orthorhombic Cu2GeSe3 (Imm2) was studied in PW91, where its electronic density of states near the Fermi level (within about 0.4 eV) equals 0.188 states/eV per atom.
Sn6C5Ge (P3m1) (under 8 GPa pressure) was studied in PBEsol, where its electronic density of states near the Fermi level (within about 0.4 eV) equals 0.152 states/eV per atom.
Within r2SCAN, TiMo2SnSe8 (C2/m) is found to have an electronic density of states near the Fermi level (within about 0.4 eV) of 0.513 states/eV per atom.
Within LDA, TiW2MoS8 (P3m1) is found to have an electronic density of states near the Fermi level (within about 0.4 eV) of 0.140 states/eV per atom.
GaB5P3As3 (P3m1) (+1.5% uniaxial strain along [0001]) was studied in AM05, where its electronic density of states near the Fermi level (within about 0.4 eV) equals 0.178 states/eV per atom.
TaNbN2 (P3m1) was studied in PBE, where its electronic density of states near the Fermi level (within about 0.4 eV) equals 0.195 states/eV per atom.
ZrP2 (Pnma) (uniaxial strain ∥ [010]: +1%) was studied in RPBE, where its electronic density of states near the Fermi level (within about 0.4 eV) equals 0.172 states/eV per atom.
Within LAK, MnFeAs (P4/nmm) is found to have an electronic density of states near the Fermi level (within about 0.4 eV) of 0.658 states/eV per atom and a largest on-site spin moment of 3.767 μ_B. Experiment gives it an ordered moment of 3.6 μB (Cu2Sb type, for Mn, M(II) site, mainly Mn).